Ca2Rh3Zn(10-11) surface (R-3m) by DFT-r2SCAN => surface energy 1.36 J/m2
Sc3Cu4Ga4(015) surface (Immm) by DFT-r2SCAN => surface energy 1.39 J/m2
Cs16BrF15(211) surface (Fm-3m) by DFT-r2SCAN (remark: perhaps lowered by a distortion) => surface energy 0.16 J/m2
InGe2Sb(001) surface (I-42d) by DFT-PBEsol => surface energy 0.53 J/m2
Li2MoO4 (R-3), (21-31) surface by DFT-r2SCAN => surface energy 0.49 J/m2
AgCuAl2Te4(110) surface (I-4) by DFT-r2SCAN => surface energy 0.48 J/m2
NiMo17N36(0001) surface (R3m) by DFT-r2SCAN => surface energy 1.90 J/m2
TiMoB2(013) surface (Amm2) by r2SCAN+rVV10 => surface energy 3.93 J/m2
InAl2P3 (Imm2), (132) surface by DFT-r2SCAN => surface energy 0.92 J/m2
UCo3Si2(11-3) surface (C2/m) by r2SCAN+rVV10 => surface energy 2.23 J/m2
Cr3Si-type Nb3Rh(210) surface by r2SCAN+rVV10 => surface energy 2.97 J/m2
Ti4Ta2Nb5(1-33) surface (P-1) by DFT-r2SCAN => surface energy 2.18 J/m2